Simulation summary

At the r2SCAN+rVV10 level, an inhibitor layer of 1-hexene (bound by BuCHCH2 → C6H11* + ½ H2) on clean (111) surface of copper (surface cell area 1.48 nm²) (remark: this method missed its lab check on layers' densities and losses; the full layer is unfavourable at 200 °C and 100 Pa) shows a stepwise reaction energy per added molecule for a coverage increase from 2 to 2.7 molecules/nm² of 0.04 eV and a stepwise reaction energy per added molecule for a coverage increase from 2.7 to 3.4 molecules/nm² of 0.44 eV.

According to rev-vdW-DF2//r2SCAN+rVV10, an inhibitor layer of acetylacetone (enol) (bound by Hacac → C5H7O2* + ½ H2) on clean (0001) surface of ruthenium (surface cell area 1.57 nm²) (remark: r2SCAN+rVV10 missed its lab check on layers' densities and losses) has a stepwise reaction energy per added molecule for a coverage increase from 0 to 0.6 molecules/nm² of -1.91 eV, a stepwise reaction energy per added molecule for a coverage increase from 0.6 to 1.3 molecules/nm² of -1.87 eV, a stepwise reaction energy per added molecule for a coverage increase from 1.3 to 1.9 molecules/nm² of -1.69 eV, a stepwise reaction energy per added molecule for a coverage increase from 1.9 to 2.5 molecules/nm² of -0.70 eV and a stepwise reaction energy per added molecule for a coverage increase from 2.5 to 3.2 molecules/nm² of -0.04 eV.

According to optB88-vdW on rev-vdW-DF2 geometries, an ordered monolayer of the thiol C11H25NS (R-SH → RS* + H*, R = 11-aminoundecyl, H* on a surface anion) on clean Cu2O(111) (remark: not checked against measurements; a non-stoichiometric surface may be more stable; a small difference, which magnifies errors; at one density or more, the molecules pull a cation off the surface, and may etch it; at one density or more, includes a rearrangement of the surface) has a ΔE_rxn per additional molecule for a coverage change from 3.23 to 4.84 nm⁻² (exothermic if negative) of -3.2 eV.

According to rev-vdW-DF2//r2SCAN+rVV10, an inhibitor layer of trimethoxy(phenyl)silane (bound by SiPh(OMe)3 + H* → SiC8H11O2* + CH4O) on SiOCH model surface of methylated a-SiO2 (2.8 Si-CH3/nm², 1.4 OH/nm²) (surface cell area 1.45 nm²) (remark: r2SCAN+rVV10 missed its lab check on layers' densities and losses; another form might fill its gaps; one patch of a glass that a learned potential made; the slab may have a lower form; this layer may not form) has a stepwise reaction energy per added molecule for a coverage increase from 0 to 0.7 molecules/nm² of -0.67 eV and a stepwise reaction energy per added molecule for a coverage increase from 0.7 to 1.4 molecules/nm² of 0.50 eV.

At the optB88-vdW//r2SCAN+rVV10 level, an inhibitor layer of hexafluoroacetylacetone (enol) (bound by Hhfac + OH* → C5HO2F6* + H2O) on a-HfO2 (6.7 OH/nm²) (surface cell area 1.19 nm²) (remark: r2SCAN+rVV10 missed its lab check on layers' densities and losses; one patch of a glass that a learned potential made) shows a stepwise reaction energy per added molecule for a coverage increase from 0 to 0.8 molecules/nm² of -0.91 eV, a stepwise reaction energy per added molecule for a coverage increase from 0.8 to 1.7 molecules/nm² of -1.05 eV, a stepwise reaction energy per added molecule for a coverage increase from 1.7 to 2.5 molecules/nm² of -0.84 eV and a stepwise reaction energy per added molecule for a coverage increase from 2.5 to 3.3 molecules/nm² of 0.28 eV.

According to rev-vdW-DF2//r2SCAN+rVV10, an inhibitor layer of 1,3-dimethylimidazol-2-ylidene (bound by IMe → C5H7N2* + ½ H2) on pristine TiN(100) (surface cell area 1.78 nm²) (remark: r2SCAN+rVV10 missed its lab check on layers' densities and losses) has a stepwise reaction energy per added molecule for a coverage increase from 0 to 0.6 molecules/nm² of -1.22 eV, a stepwise reaction energy per added molecule for a coverage increase from 0.6 to 1.1 molecules/nm² of -1.35 eV, a stepwise reaction energy per added molecule for a coverage increase from 1.1 to 1.7 molecules/nm² of -1.37 eV, a stepwise reaction energy per added molecule for a coverage increase from 1.7 to 2.2 molecules/nm² of -1.38 eV, a stepwise reaction energy per added molecule for a coverage increase from 2.2 to 2.8 molecules/nm² of -1.40 eV and a stepwise reaction energy per added molecule for a coverage increase from 2.8 to 3.4 molecules/nm² of -1.10 eV.

According to rev-vdW-DF2, an ordered monolayer of the carboxylic acid C3H6O2 (R-COOH → RCOO* + H*, R = ethyl, H* on a surface anion) on pristine anatase TiO2(101) (remark: not checked against measurements; a small difference, which magnifies errors; at one density or more, protons moved, so the layer isn't quite the equation's product) has a ΔE_rxn per additional molecule for a coverage change from 3.45 to 5.17 nm⁻² (exothermic if negative) of -1.2 eV.

According to r2SCAN+rVV10 on rev-vdW-DF2 geometries, an ordered monolayer of the sulfonic acid C8H18O3S (R-SO3H → RSO3* + H*, R = octyl, H* on a surface anion) on alpha-phase Al2O3 with a clean exposed (0001) plane (remark: not checked against measurements; a small difference, which magnifies errors) has a ΔE_rxn per additional molecule for a coverage change from 2.56 to 3.41 nm⁻² (exothermic if negative) of -3.9 eV and a ΔE_rxn per additional molecule for a coverage change from 3.41 to 5.11 nm⁻² (exothermic if negative) of -2.4 eV.